Calculated properties

We ran DFT (PBEsol) on tetragonal MnAgKS2 (I-4m2) (remark: not the ground state) and found that its calculated density is 4.048 g/cm³, its mean nearest-neighbor separation is 2.687 angstrom, its cell length a is 4.051 angstrom, its c is 13.30 angstrom and its average Ag-site bond length (4 nearest neighbors) is 2.506 angstrom.

We ran PET-OMat-S (machine-learned potential) on monoclinic Al6CuAuHf4 (C2/m) ((001) biaxial strain, ε = +1%) and found that its strain energy per atom is 2.748 meV per atom and its average in-plane stress (tensile positive) is 2.537 GPa.

We ran DFT-LDA on orthorhombic NbScSr2O6 (Amm2) and found that its electron effective mass is 0.88 m_0.

We ran PBE+D3 on hexagonal AlBAs2 (P-6m2) and found that its ΔH_f is 0.65 eV/atom.

When trigonal Sc2Ge2Te5 (P-3m1) (under 2 GPa pressure) is calculated with rev-vdW-DF2, the cell length a is 4.111 angstrom, the c is 16.74 angstrom, the calculated density is 5.920 g/cm³, the mean nearest-neighbor separation is 2.887 angstrom, the minimum first-shell distance around Sc is 2.823 angstrom and the maximum distance from Sc to its first-shell neighbors is 3.025 angstrom.

When a sheet of NbSeTe (-2% biaxial strain in its plane) is calculated with DFT (PBEsol), the theoretical band-gap energy is 0.00 eV.

When tetragonal ordered Sr0.5Ca0.5PbO3 (I-42m) is calculated with r²SCANh, the theoretical band-gap energy is 1.13 eV.

We ran PET-OMat-S (machine-learned potential) on tetragonal Ni2Pt3Fe5 (P4/mmm) and found that its bulk modulus B is 183 GPa.

When cubic Na6AsPO8 (P23) is calculated with HSE06@PBE, the theoretical band-gap energy is 5.26 eV.

When rhombohedral ordered Mg0.4Zn0.6O (R3m) is calculated with MACE-MPA-0 (machine-learned potential), the bulk modulus B is 125 GPa.

We ran DFT (PBE) on monoclinic ReSnS4 (P2/m) (remark: doubtful: it includes the strain energy of another functional's geometry) and found that its ΔH_f is -0.23 eV/atom.

We ran PET-MAD-S 1.6 (machine-learned potential) on tetragonal ordered Sc0.25Ga0.5Al0.25N (P-42m) and found that its ΔH_f is -1.15 eV/atom.

We ran DFT (PBEsol) on hexagonal GaTi2B (P6_3/mmc) and found that its cell volume per atom is 14.4 Å³/atom.

When monoclinic PdAgCo2 (P2/m) ((001)-layered antiferromagnetic order) is calculated with DFT (PBEsol), the calculated density is 10.46 g/cm³ and the mean nearest-neighbor separation is 2.611 angstrom.

We ran r2SCAN meta-GGA on trigonal ordered Hf1.5Ti0.5AlC (P3m1) ((10-10) biaxial strain, ε = -1.5%) and found that its density of states N(E) averaged over approximately E_F ± 0.2 eV is 0.299 states/eV per atom and its average in-plane stress (tensile positive) is -5.342 GPa.

We ran PBE+U on orthorhombic Fe8Zn3CrO16 (C222) and found that its cell volume per atom is 11.2 Å³/atom.